Calculated properties

[r2SCAN+rVV10] OH-terminated α-cristobalite SiO2(101) with 4.9 single Si-OH groups per nm², band of the Si-O stretch of OH bonded to Hf and Si (one mode per cell) at the reacting site before the step O-HfCl3* + H2Se → O-HfCl2(SeH)* + HCl (earlier: HfCl4 binds at O-H and loses Cl as HCl), cell area 1.6 nm² (remark: such values missed their lab check in r2SCAN+rVV10; less sure, as it couples to atoms that were held): harmonic wavenumber = 830 cm⁻¹, harmonic wavenumber after deuteration (H → D) = 808 cm⁻¹
[rev-vdW-DF2] hydroxylated monoclinic HfO2(-111), with 2.3 terminal OH and 2.3 bridging OH per nm², band of the Hf-O stretch of OH bonded to two Hf (the lower in wavenumber of 2 such; one mode per cell) at the reacting site after the step O-H* + HfBr4 → O-HfBr3* + HBr, 1.3 nm² cell (remark: such values missed their lab check in r2SCAN+rVV10; the product may have lower forms; less sure, as it couples to atoms that were held): harmonic wavenumber = 420 cm⁻¹
[r2SCAN+rVV10] hydroxylated α-Al2O3(0001), with 15.3 bridging OH per nm², band of the rock of CH3 bonded to Si (mixed with the antisymmetric Si-C stretch of CH3 bonded to Si; the 3rd highest in wavenumber of 3 such; 2 modes per cell) at the reacting site before the step O-SiMe3* + AlMe3 → O-AlMe2* + SiMe4 (earlier: SiMe3(NMe2) binds at O-H and loses NMe2 as HNMe2), 1.4 nm² cell (remark: such values missed their lab check in r2SCAN+rVV10): intensity-weighted ⟨ν̃_harm⟩ = 660 cm⁻¹
[rev-vdW-DF2] Ir(111) (clean), band of the bend of CH bonded to two C and Ru (mixed with the C-C stretch of CH bonded to two C and Ru; twist of CH2 bonded to two C; the 2nd highest in wavenumber of 5 such; 4 modes per cell) at the reacting site after the step Ru(EtCp)2 → C14H17Ru* + H* (Ru(EtCp)2 dissociates at a C-H bond of an ethyl's CH3), cell area 1.0 nm² (remark: such values missed their lab check in r2SCAN+rVV10; the product may have lower forms): intensity-weighted ⟨ν̃_harm⟩ = 1217 cm⁻¹
[HSE06 at r2SCAN's lattice] aluminum arsenide, O_As-V_Al complex, charge -2, C3v symmetry, local vibrational mode: the highest of 4, 2-fold degenerate: vibrational wavenumber in the harmonic approximation using a cell with 64 sites and a single k point = 465 cm⁻¹
[HSE06 at r2SCAN's lattice] gallium arsenide, Si_Ga-Zn_Ga complex, charge 0, Cs symmetry, local vibrational mode: the 2nd highest of 3: vibrational wavenumber in the harmonic approximation using a cell with 64 sites and a single k point = 384 cm⁻¹
[PBEsol at r2SCAN's lattice] aluminum nitride, B_Al-Li_Al complex, charge -1, C1 symmetry, local vibrational mode: the only one found about its light atoms, mostly of atoms other than the defect's B and Li, in a phonon gap (remark: its lab check passed, but had no case like this; further local modes may be missing): harmonic wavenumber = 590 cm⁻¹
[rev-vdW-DF2] Ru(0001) (clean), band of the antisymmetric Mo-Cl stretch of Cl bonded to Mo and Ru (one mode per cell) at the reacting site after the step MoCl4* → MoCl3* + Cl* (earlier: MoCl5 dissociates at its bond to Cl), cell area 1.0 nm² (remark: such values missed their lab check in r2SCAN+rVV10; the product may have lower forms): harmonic wavenumber = 308 cm⁻¹
[hybrid DFT (HSE06)] 2H-tungsten disulfide in P63/mmc, #194, V_W-H_i complex, 2H polytype, at the measured lattice, charge -2, Cs symmetry, local vibrational mode: the highest of 3, mainly a stretch of S-H: harmonic wavenumber = 2603 cm⁻¹
[DFT (PBEsol)] β-Si3N4(10-10) with 4.5 NH2 and 4.5 NH per nm², band of the N-H stretch of NH bonded to two Si (5 modes per cell) at the reacting site before the step N-H* + HfCl4 → N-HfCl3* + HCl, 1.3 nm² cell (remark: such values missed their lab check in r2SCAN+rVV10): intensity-weighted ⟨ν̃_harm⟩ = 3393 cm⁻¹
[rev-vdW-DF2] Au(111) (clean), band of the symmetric Si-C stretch of CH3 bonded to Si (one mode per cell) at the reacting site after the step SiMe3(NMe2) → SiMe3* + NMe2*, cell area 1.2 nm² (remark: such values missed their lab check in r2SCAN+rVV10; the real surface's full reconstruction is left out; the product may have lower forms): harmonic wavenumber = 599 cm⁻¹
[r2SCAN+rVV10] amorphous InGaZnO4 with 6.9 OH/nm², band of the O-H stretch of weakly hydrogen-bonded OH bonded to Ga and W (one mode per cell) at the reacting site before the step O-H* + O-WF5* → (O)2WF4* + HF (earlier: WF6 binds at O-H and loses F as HF), cell area 1.2 nm² (remark: such values missed their lab check in r2SCAN+rVV10; one small patch, and a learned potential made the glass): harmonic wavenumber = 3648 cm⁻¹, harmonic wavenumber after deuteration (H → D) = 2657 cm⁻¹